{"compound": "α-cristobalite SiO2(101) surface with a single-silanol density of 4.9 nm⁻²", "system": "reaction O-H* + VCp2 → O-V(C5H5)* + CpH (first ligand exchange), in-plane supercell area 1.63 nm²", "method": "transition-state theory on r2SCAN+rVV10", "remark": "this method missed its lab check on barriers; a second program differs on some of this step's energies; the products lie above the transition state", "log10 k_ads→TS (k in s⁻¹) at 100 °C": -0.4, "log10 k_ads→TS (k in s⁻¹) at 200 °C": 2.4, "log10 k_ads→TS (k in s⁻¹) at 300 °C": 4.1, "log10 k_ads→TS (k in s⁻¹) at 400 °C": 5.4}